Calculated properties

MgNi2Sb in Fm-3m; GGA-PBEsol; density of states within about 0.4 eV of the Fermi energy: 0.464 states/eV per atom
Ca2HfIr3 in P63/mmc, neutral calcium vacancy (V_Ca), calculated in a cell of 36 atoms; r²SCAN; density of states within about 0.4 eV of the Fermi energy: 0.568 states/eV per atom
CuNi2S4Te2 in Cm; HSE06+D3(BJ); density of states within about 0.4 eV of the Fermi energy: 0.383 states/eV per atom
TaWSe3Te in P-6m2; TM; density of states within about 0.4 eV of the Fermi energy: 0.427 states/eV per atom
Y3Cu2Ga9 in C2/m, Sn substituting for Ga (6-fold site), 1 in 18; optPBE-vdW; density of states within about 0.4 eV of the Fermi energy: 0.317 states/eV per atom
FeGa2MnPt2Ti2 in P-4m2, iridium dopant on a platinum site (Ir_Pt) (site 2 of 2), substitution level 1/8; r²SCAN; density of states within about 0.4 eV of the Fermi energy: 0.666 states/eV per atom; near-E_F spin polarization: -21.36 %; M_tot per cell: 21.1 μB; maximum atom-resolved spin moment: 3.967 μB
tetragonal yttrium disilicide; DFT-LDA; density of states within about 0.4 eV of the Fermi energy: 0.435 states/eV per atom
Ag2CoO6TeZn in C2; GGA-PBEsol; density of states within about 0.4 eV of the Fermi energy: 0.320 states/eV per atom; near-E_F spin polarization: -71.76 %; maximum atom-resolved spin moment: 2.550 μB; ΔE_mix vs. C2/m Ag2Zn2TeO6 and C2/m Ag2Co2TeO6: 6.619 meV per atom
HfInPd in P31m, lead dopant on an indium site (Pb_In), substitution level 1/9; HSE03; density of states within about 0.4 eV of the Fermi energy: 0.401 states/eV per atom
Ga3Ge2Mg3Pt in P-62m; HSE; density of states within about 0.4 eV of the Fermi energy: 0.168 states/eV per atom
RuPt4Cu2Al in P4/mmm, neutral Cu vacancy (next to 8 Pt and 4 Ru), 32-atom cell; HSE; density of states within about 0.4 eV of the Fermi energy: 0.551 states/eV per atom
Cu2I3 in Cc, Hg substituting for Cu (site 2 of 2), 1 in 12; r2SCAN+SOC; density of states within about 0.4 eV of the Fermi energy: 0.738 states/eV per atom
A15 V3Ge in Pm-3n; DFT-LDA; density of states within about 0.4 eV of the Fermi energy: 1.316 states/eV per atom
tungsten diphosphide in Cmc21, aluminum dopant on a tungsten site (Al_W), dopant: Al, 12.5%; r²SCAN; density of states within about 0.4 eV of the Fermi energy: 0.206 states/eV per atom
Al2Pd5Pu in C2/m; r²SCAN; density of states within about 0.4 eV of the Fermi energy: 0.463 states/eV per atom; maximum atom-resolved spin moment: 4.919 μB
As4Ca3Pd2 in C2/m, neutral calcium antisite on the palladium site (Ca_Pd), calculated in a cell of 36 atoms; DFT-LDA; density of states within about 0.4 eV of the Fermi energy: 0.292 states/eV per atom
GePd2 in P31m; vdW-DF3-opt2; density of states within about 0.4 eV of the Fermi energy: 0.241 states/eV per atom
CaRhN in P42/mmc, Ir substituting for Rh, 1 in 8; r2SCAN+SOC; density of states within about 0.4 eV of the Fermi energy: 0.377 states/eV per atom
Ba4Ir3RhSb4F4 in I-42m; r²SCAN; density of states within about 0.4 eV of the Fermi energy: 0.461 states/eV per atom; ΔE_mix vs. P4/nmm BaRhSbF and P4/nmm BaIrSbF: -0.290 meV per atom
AuCa2NPt in P4/mmm; optB86b-vdW; density of states within about 0.4 eV of the Fermi energy: 0.442 states/eV per atom
Ag2Cu7 in R-3; DFT-LDA; density of states within about 0.4 eV of the Fermi energy: 0.289 states/eV per atom
Au2PtZn in I-4m2, cobalt dopant on a platinum site (Co_Pt), substitution level 1/8; r²SCAN; density of states within about 0.4 eV of the Fermi energy: 0.260 states/eV per atom; near-E_F spin polarization: -4.45 %; M_tot per cell: 1.98 μB; maximum atom-resolved spin moment: 2.035 μB
AgSiSr in P63/mmc; r2SCAN+D3(BJ)-ATM; density of states within about 0.4 eV of the Fermi energy: 0.681 states/eV per atom
Si3Y in I4/mmm, molybdenum dopant on an yttrium site (Mo_Y) (site 2 of 2), dopant: Mo, 25%; r2SCAN+SOC; density of states within about 0.4 eV of the Fermi energy: 0.371 states/eV per atom